Computed values

r²SCAN predicts that the BeCdSe2(102) surface (space group I-42d) has a specific surface energy of 0.42 J/m^2. r²SCAN predicts that the InB3O6(10-1) surface (space group C2) has a specific surface energy of 0.83 J/m^2. r²SCAN predicts that the Sc2La2O(01-12) surface (space group P-3m1) has a specific surface energy of 0.69 J/m^2. r²SCAN predicts that the MoCaN3(100) surface (space group C2/m) has a specific surface energy of 0.87 J/m^2.